Q: What does RPA on r2SCAN's orbitals give for an extra Al atom in amorphous Y2Si2O7 (charge +1, mean over cells) (remark: not checked against measurements; a learned potential made the glass; a lower path may be missing; charge or spin leaves the guest in some cells; an electronic state is unsure; from 1 of 2 cells)?
A: The correction to the r2SCAN migration barrier, 10 Å from the minimum-energy site is 0.46 eV.

Q: What does RPA on r2SCAN's orbitals give for an extra sodium atom in porous organosilicate glass (SiCOH) with a 2:3 methyl-to-Si ratio (charge +1, mean over cells) (remark: not checked against measurements; the glass is a bond-switching model; a saddle is unconfirmed; from 1 of 3 cells)?
A: The correction to the r2SCAN migration barrier, 10 Å from the minimum-energy site is -0.03 eV.

Task: estimate the RPA on r2SCAN's orbitals result for Al interstitial in hydrogenated amorphous silicon carbonitride (a-SiCN:H, 39 at.% H) (charge +1, mean over cells) (remark: not checked against measurements; the glass is a bond-switching model; a lower path may be missing; from 1 of 4 cells).
Answer: correction to the r2SCAN migration barrier, 10 Å from the minimum-energy site 0.10 eV

Task: estimate the RPA on r2SCAN's orbitals result for an extra Al atom in porous organosilicate glass (SiCOH) with two methyl groups to three Si (charge +1, mean over cells) (remark: not checked against measurements; the glass is a bond-switching model; from 1 of 3 cells).
Answer: correction to the r2SCAN migration barrier, 10 Å from the minimum-energy site 0.14 eV

Task: estimate the RPA on r2SCAN's orbitals result for a single Li interstitial in densified amorphous SiO$_2$ (charge +1, mean over cells) (remark: not checked against measurements; the glass is a bond-switching model; from 1 of 2 cells).
Answer: correction to the r2SCAN migration barrier, 10 Å from the minimum-energy site 0.00 eV

Task: estimate the RPA on r2SCAN's orbitals result for interstitially incorporated K in H-containing amorphous SiBCN (8% H) (charge +1, mean over cells) (remark: not checked against measurements; the glass is a bond-switching model; the guest binds to a flaw of the glass in some cells; from 1 of 3 cells).
Answer: correction to the r2SCAN migration barrier, 10 Å from the minimum-energy site -0.04 eV

Q: What does RPA on r2SCAN's orbitals give for a single interstitial Na atom in a-Ga$_2$O$_3$ (charge +1, mean over cells) (remark: not checked against measurements; a learned potential made the glass; from 1 of 2 cells)?
A: The correction to the r2SCAN migration barrier, 10 Å from the minimum-energy site is 0.12 eV.

Q: What does RPA on r2SCAN's orbitals give for K dissolved interstitially in low-k organosilicate glass (SiCOH) with two CH3 groups for every three Si (charge +1, mean over cells) (remark: not checked against measurements; the glass is a bond-switching model; from 1 of 4 cells)?
A: The correction to the r2SCAN migration barrier, 10 Å from the minimum-energy site is 0.00 eV.

Task: estimate the RPA on r2SCAN's orbitals result for an extra Na atom in amorphous TeO2 (charge +1, mean over cells) (remark: not checked against measurements; a learned potential made the glass; from 1 of 2 cells).
Answer: correction to the r2SCAN migration barrier, 10 Å from the minimum-energy site 0.05 eV